Calculations on Cu3Si (Pm-3m) with hybrid DFT (HSE06) yield a mean density of states in a window of roughly ±0.2 eV centred on EF of 0.226 states/eV per atom and an average electron speed at the Fermi level of 12.46 10⁵ m/s.
With DFT-PBEsol, we obtain for LaTi2Mn3 (P4/mmm) a mean density of states in a window of roughly ±0.2 eV centred on EF of 1.148 states/eV per atom, a near-EF spin polarization of -36.25 %, a Voigt–Reuss–Hill shear modulus of 33.05 GPa, a Young's modulus (Voigt–Reuss–Hill average) of 88.21 GPa, a c11 of 174.3 GPa and a c12 of 66.27 GPa.
Calculations on BaCaZn (I4mm) with r²SCAN+SOC yield a mean density of states in a window of roughly ±0.2 eV centred on EF of 0.928 states/eV per atom and an average electron speed at the Fermi level of 3.749 10⁵ m/s.
Calculations on MgIr3 (Imm2) (-2.25% biaxial strain in the (001) plane, other dimensions held) with hybrid DFT (HSE06) yield a mean density of states in a window of roughly ±0.2 eV centred on EF of 0.326 states/eV per atom, an average electron speed at the Fermi level of 7.643 10⁵ m/s, an E(ε) − E(0) of 32.48 meV/atom and an average in-plane stress (tensile positive) of -17.31 GPa.
Calculations on In3NAs2 (P3m1) (biaxially strained by -1% in the (10-10) plane) with optB88-vdW yield a mean density of states in a window of roughly ±0.2 eV centred on EF of 0.124 states/eV per atom.
With DFT (r2SCAN), we obtain for LaZnAl (Imm2) (biaxially strained by -2% in the (001) plane) a mean density of states in a window of roughly ±0.2 eV centred on EF of 0.503 states/eV per atom, an E(ε) − E(0) of 7.240 meV/atom and an average in-plane stress (tensile positive) of -2.466 GPa.
Calculations on CaLaAuCu (P3m1) (using the CaLaIrCu cell parameters) with vdW-DF-C09 yield a mean density of states in a window of roughly ±0.2 eV centred on EF of 0.915 states/eV per atom and an average electron speed at the Fermi level of 2.598 10⁵ m/s.
With DFT-PBEsol, we obtain for W2TiB2 (P4/mbm) a mean density of states in a window of roughly ±0.2 eV centred on EF of 0.220 states/eV per atom, a Voigt–Reuss–Hill shear modulus of 220.9 GPa, a Young's modulus (Voigt–Reuss–Hill average) of 534.9 GPa, a c11 of 610.3 GPa, a c12 of 130.3 GPa and a c13 of 176.9 GPa.
With optB86b-vdW, we obtain for Hf2Mn3Fe (R-3m) (+2% uniaxial strain along [0001], other dimensions held) a mean density of states in a window of roughly ±0.2 eV centred on EF of 0.981 states/eV per atom, a near-EF spin polarization of 0.59 % and a maximum local spin moment of 1.480 μ_B.
Calculations on Ti6Zn2C (P-62m) with r²SCAN+SOC yield a mean density of states in a window of roughly ±0.2 eV centred on EF of 1.131 states/eV per atom.
With optB86b-vdW, we obtain for CuRhPt2Al4 (P4mm) a mean density of states in a window of roughly ±0.2 eV centred on EF of 0.360 states/eV per atom.
With DFT-PBEsol, we obtain for SrHg2Mg2 (I4/mmm) a mean density of states in a window of roughly ±0.2 eV centred on EF of 0.539 states/eV per atom, a c11 of 35.80 GPa, a c12 of 46.15 GPa, a c13 of 38.75 GPa, a c33 of 65.01 GPa and a c44 of 20.77 GPa.
With DFT (r2SCAN), we obtain for Sc2N (R-3m) a mean density of states in a window of roughly ±0.2 eV centred on EF of 0.768 states/eV per atom, a Drude plasma energy ħω_p averaged over directions of 2.902 eV, a basal-plane Drude plasma energy ħω_p of 3.345 eV, a c-axis Drude plasma frequency of 1.698 eV, a direction-averaged resistivity scaling figure of merit (ρ0λ) of 16.19 10⁻¹⁶ Ω m² and a product of resistivity and electron mean free path in the ab plane of 12.32 10⁻¹⁶ Ω m².
With DFT (r2SCAN), we obtain for NiSnSb (R-3m) a mean density of states in a window of roughly ±0.2 eV centred on EF of 0.486 states/eV per atom, a Drude plasma energy ħω_p averaged over directions of 5.614 eV, a basal-plane Drude plasma energy ħω_p of 5.404 eV, a c-axis Drude plasma frequency of 6.013 eV, a direction-averaged resistivity scaling figure of merit (ρ0λ) of 11.88 10⁻¹⁶ Ω m² and a product of resistivity and electron mean free path in the ab plane of 12.70 10⁻¹⁶ Ω m².
Calculations on Ta2Si (I4/mcm) (+1.2% uniaxial strain along [100]) with HISS yield a mean density of states in a window of roughly ±0.2 eV centred on EF of 0.343 states/eV per atom, an E(ε) − E(0) of 1.708 meV/atom and a longitudinal stress in uniaxial tension (+) or compression (−) of 3.088 GPa.
Calculations on MgScInSi (Pmmm) with AM05 yield a mean density of states in a window of roughly ±0.2 eV centred on EF of 0.481 states/eV per atom and an average electron speed at the Fermi level of 5.824 10⁵ m/s.